{"compound": "W2KSbO8", "space_group": "No. 1", "method": "r2SCAN", "shear modulus [GPa]": 18, "E [GPa]": 45}
{"compound": "Ba2SiAs4", "space_group": "I-42d", "method": "r2SCAN", "shear modulus [GPa]": 25, "E [GPa]": 64}
{"compound": "LiB", "space_group": "No. 166", "method": "r²SCAN+D4", "shear modulus [GPa]": 39, "E [GPa]": 87}
{"compound": "V4O9", "space_group": "Pnma", "method": "r2SCAN", "shear modulus [GPa]": 48, "E [GPa]": 127}
{"compound": "MoNiN2", "space_group": "No. 194", "method": "r2SCAN", "shear modulus [GPa]": 157, "E [GPa]": 398}
{"compound": "Cs2TiSnW2O8(AsO4)2", "space_group": "P3", "method": "r2SCAN", "shear modulus [GPa]": 17, "E [GPa]": 38}
{"compound": "Al12MgSc3", "space_group": "No. 229", "method": "r2SCAN", "shear modulus [GPa]": 67, "E [GPa]": 161}
{"compound": "Li2Ba3Zr(PO4)4", "space_group": "P3", "method": "r2SCAN", "shear modulus [GPa]": 31, "E [GPa]": 78}
{"compound": "Pd4Mg4LiGeSb3", "space_group": "No. 25", "method": "r²SCAN+rVV10", "shear modulus [GPa]": 38, "E [GPa]": 100}
{"compound": "Ga5InZn2Li2As8", "space_group": "No. 25", "method": "r²SCAN+rVV10", "shear modulus [GPa]": 44, "E [GPa]": 109}
{"compound": "Co3CuO4", "space_group": "No. 140", "method": "r²SCAN+U", "shear modulus [GPa]": 71, "E [GPa]": 188}
{"compound": "Cs5TlSc2(BO3)4", "space_group": "P-3m1", "method": "r2SCAN", "shear modulus [GPa]": 34, "E [GPa]": 87}
{"compound": "TiCu2Gd2SmLaO10", "space_group": "No. 4", "method": "r²SCAN+U", "shear modulus [GPa]": 67, "E [GPa]": 174}
{"compound": "K2CuOsO6", "space_group": "I4/mmm", "method": "r²SCAN+U", "shear modulus [GPa]": 48, "E [GPa]": 121}
{"compound": "KH", "space_group": "No. 225", "method": "r2SCAN", "shear modulus [GPa]": 11, "E [GPa]": 27}
{"compound": "AlTc3Mo2W", "space_group": "No. 123", "method": "PBEsol", "shear modulus [GPa]": 125, "E [GPa]": 324}